Computed values

compound	system	theory	remark	mean Bader charge of Ni [e]	mean Bader charge of Hf [e]	mean Bader charge of O [e]
t-HfO2:Ni (P42/nmc) with 6.25% Ni on the cation sublattice and 3.12% charge-compensating V_O on the O sublattice	unstressed, disorder represented by a single Hf30Ni2O62 quasirandom cell	r²SCAN+rVV10	the tetragonal cell is distorted, and is tetragonal only on average	1.31	2.73	-1.36